Calculated properties

With r2SCAN+U+rVV10, we obtain for Fe₈O₉(OH)₆ [C2] a crystal density of 4.38 g/cm3 and an energy above the convex hull of competing phases of 56 meV per atom. With DFT-r2SCAN, we obtain for FeBe₃ intermetallic [P3m1] a crystal density of 4.05 g/cm3, an energy above the convex hull of competing phases of 33 meV per atom, a cohesive energy of the solid of 4.16 eV atom⁻¹ and a density of states at the Fermi level of 0.43 per eV per atom. Calculations on La₂Y₂MnFe₃O₁₂ [P2₁/c] with DFT-r2SCAN yield a crystal density of 6.16 g/cm3, an energy above the convex hull of competing phases of 26 meV per atom and a cohesive energy of the solid of 6.20 eV atom⁻¹. With DFT-r2SCAN, we obtain for PtGeO₃ [P-1] a crystal density of 9.98 g/cm3 and a density of states at the Fermi level of 0.14 per eV per atom. With r2SCAN+rVV10, we obtain for Bi2ZrSnS6 [P21/m] a crystal density of 5.82 g/cm3, an energy above the convex hull of competing phases of 48 meV per atom and a cohesive energy of the solid of 4.13 eV atom⁻¹. Calculations on Sr₃BiO₅ (strontium bismuth oxide) [C2/c] with DFT-r2SCAN yield a crystal density of 6.02 g/cm3, an energy above the convex hull of competing phases of 59 meV per atom and a cohesive energy of the solid of 4.82 eV atom⁻¹. With DFT-r2SCAN, we obtain for Co₅Rh₄Be₃ intermetallic [P4/mmm] a crystal density of 9.17 g/cm3, an energy above the convex hull of competing phases of 6 meV per atom, a cohesive energy of the solid of 5.05 eV atom⁻¹ and a density of states at the Fermi level of 0.63 per eV per atom. With r2SCAN+rVV10, we obtain for monoclinic GeAs a crystal density of 5.19 g/cm3, an energy above the convex hull of competing phases of -12 meV per atom and a cohesive energy of the solid of 3.62 eV atom⁻¹. As measured, it has a density of 5.37 g/cm³ (SiAs type, directly measured density).